{"formula": "rhombohedral CuAlAsCl", "sg": "R3m", "case": "+2.4% (0001) biaxial strain, out-of-plane dimension fixed", "xc": "PBEsol", "theoretical band gap [eV]": 1.0}
{"formula": "trigonal InGaNSb", "sg": "P3m1", "case": "+3% (0001) biaxial strain, out-of-plane dimension fixed", "xc": "PBEsol", "mean distance to the nearest neighbour [Å]": 2.214, "shortest distance from Ga to its first shell of neighbours [Å]": 1.943, "longest distance from Ga to its first shell of neighbours [Å]": 1.943}
{"formula": "monoclinic ordered In₀.₅Al₁.₅O₃", "sg": "C2/m", "xc": "vdW-DF2", "hole mass (harmonic mean over directions) [m_e]": 1.183}
{"formula": "CdCl2-type NiCl₂", "sg": "R3̄m", "xc": "r²SCAN", "net magnetic moment [μB/atom]": 0.7}
{"formula": "hexagonal HfSiC₂", "sg": "P6₃mc", "case": "lattice fixed to that of TiSiC₂", "xc": "PBEsol", "remark": "doubtful", "static dielectric constant": 21}
{"formula": "diamond (C)", "xc": "PBEsol0", "theoretical band gap [eV]": 6.1, "measured": "band gap 5.4 eV (diamond, 0 K)"}
{"formula": "trigonal ordered MoS₁.₅Se₀.₅", "sg": "P3m1", "case": "under uniaxial strain of +1% in the [112̄0] direction", "xc": "PBE+D3(BJ)", "remark": "without LO-TO splitting", "highest zone-center phonon frequency [cm-1]": 460}
{"formula": "hexagonal Ti₇Nb₂", "sg": "P6̄m2", "case": "under uniaxial strain of +1.6% in the [0001] direction", "xc": "PBE", "volume [Å³/atom]": 18}
{"formula": "cubic NiHf₂", "sg": "Fm3̄m", "xc": "vdW-DF-C09", "lowest optical phonon at the zone centre (negative if imaginary) [cm⁻¹]": 152.4}
{"formula": "NaLi7O4", "sg": "Cm", "xc": "PBEsol", "theoretical band gap [eV]": 4.3}
{"formula": "hexagonal Ti₂NI", "sg": "P6̄m2", "xc": "PET-OMAD-S (machine-learned potential)", "bulk modulus [GPa]": 128}
{"formula": "monoclinic Nb₆C₅", "sg": "C2/m", "xc": "LDA (VWN)", "density of states within about 0.4 eV of the Fermi level [states/eV per atom]": 0.341}
{"formula": "GdLuBr₆", "case": "ultrathin sheet", "xc": "r²SCAN", "net magnetic moment [μB/atom]": 0.9}
{"formula": "wurtzite ZnO", "xc": "PET-OMAD-S (machine-learned potential)", "bulk modulus [GPa]": 143, "measured": "bulk modulus 138.9 GPa (zincite, polycrystal, 298 K, isothermal, 99% dense, ultrasonic interferometry)"}
{"formula": "orthorhombic TaNbO₅", "sg": "Pmm2", "case": "under +1.2% shear between [100] and [010]", "xc": "PBEsol", "mean distance to the nearest neighbour [Å]": 1.886, "shortest distance from Nb to its first shell of neighbours [Å]": 1.800, "longest distance from Nb to its first shell of neighbours [Å]": 2.197}
{"formula": "Janus SnSSe", "sg": "P3m1", "xc": "PBE+D3(BJ)", "lattice constant a [Å]": 3.749, "lattice constant c [Å]": 5.896, "density [g/cm³]": 5.316, "mean distance to the nearest neighbour [Å]": 2.640}
{"formula": "rhombohedral In₄GaP₂Sb₃", "sg": "R3m", "case": "under uniaxial strain of +2.4% in the [0001] direction", "xc": "PET-OMat-S (machine-learned potential)", "volume [Å³/atom]": 31}
{"formula": "orthorhombic Sr₂TiSnO₆", "sg": "Amm2", "xc": "PBEsol", "density [g/cm³]": 5.739, "mean distance to the nearest neighbour [Å]": 2.091, "lattice constant a [Å]": 7.923, "lattice constant b [Å]": 5.646, "lattice constant c [Å]": 5.664, "mean distance from the Sr site to its 12 nearest neighbours [Å]": 2.820}
{"formula": "orthorhombic ordered Ge₀.₂₅Si₀.₇₅O₂", "sg": "Cmmm", "case": "(001) in-plane biaxial strain of +1.6%", "xc": "PBE0@PBE", "theoretical smallest direct gap [eV]": 6.491}
{"formula": "Li3Ni3OF7", "sg": "R3m", "xc": "PBE+U", "volume [Å³/atom]": 11}
{"formula": "tetragonal ordered Cd₀.₂Zn₀.₈Te", "sg": "I4̄m2", "case": "(001) in-plane biaxial strain of +0.5%", "xc": "bond-order (force field)", "energy relative to the unstrained cell [meV/atom]": 0.228, "mean in-plane stress, positive in tension [GPa]": 0.254}
{"formula": "rock-salt SnSb", "sg": "Fm3̄m", "case": "under uniaxial strain of +1% in the [111] direction", "xc": "PBE", "remark": "doubtful: the k-mesh, or the interpolation on it, may be too coarse", "density of states within about 0.2 eV of the Fermi level [states/eV per atom]": 0.472, "mean Fermi velocity [10⁵ m/s]": 13.09}
{"formula": "tetragonal ordered In₀.₅Ga₀.₅P", "sg": "P4̄m2", "case": "lattice fixed to that of InAlP₂", "xc": "r²SCAN", "mean distance to the nearest neighbour [Å]": 2.443, "mean distance from the Ga site to its 4 nearest neighbours [Å]": 2.395}
{"formula": "orthorhombic HfMoSi₂", "sg": "Pmm2", "xc": "LDA", "volume [Å³/atom]": 16}